First-principles data

With PBE0, we obtain for BeCl3Li [C2/m, monoclinic] a DFT-PBE0 energy gap Eg of 8.37 eV.
With PBE0, we obtain for Cl6Ra2Sr [I4/mmm, tetragonal] a DFT-PBE0 energy gap Eg of 7.13 eV.
With PBE0, we obtain for BaCN2 [I4/mcm] a DFT-PBE0 energy gap Eg of 4.55 eV.
Calculations on ClFYb [P4/nmm, tetragonal] with PBE0 yield a DFT-PBE0 energy gap Eg of 3.99 eV.
Calculations on BaGeN2 [Cmce, orthorhombic] with PBE0 yield a DFT-PBE0 energy gap Eg of 4.12 eV.
Calculations on L-FOSb with PBE0 yield a DFT-PBE0 energy gap Eg of 4.99 eV.
With PBE0, we obtain for K2SrCl4 [I-42d] a DFT-PBE0 energy gap Eg of 7.41 eV.
Calculations on C4N4NiZn [I-4m2, tetragonal] with PBE0 yield a DFT-PBE0 energy gap Eg of 5.08 eV.